Simulation summary

Crystal; Space group; Theory; Shear elastic modulus [GPa]; Young's modulus [GPa]; Poisson's ratio σ; ρ_calc [g/cm³]; Incompressibility K [GPa]; Universal anisotropy index (5G_V/GR + KV/KR − 6)
HfRh3Zn2; P-3m1; r2SCAN; 78.9; 209; 0.32; 11.8; 197; 0.30
TiAsTe; Immm; r2SCAN; 69.8; 165; 0.18; 6.83; 86.6; 0.25